Simulation summary

Task: estimate the rev-vdW-DF2 result for Ta(N(CH3)2)3N adsorbed on N-terminated ε-TaN(10-11).
Answer: shortest interfacial Ta–N bond, adsorbate Ta to surface N 2.15 angstrom, shortest tantalum-tantalum bond from adsorbate to surface 3.02 angstrom, shortest interfacial H–Ta bond, adsorbate H to surface Ta 2.26 angstrom, shortest interfacial N–Ta bond, adsorbate N to surface Ta 2.03 angstrom, longest tantalum-nitrogen bond length in the adsorbate 2.23 angstrom and longest carbon-nitrogen bond length in the adsorbate 1.48 angstrom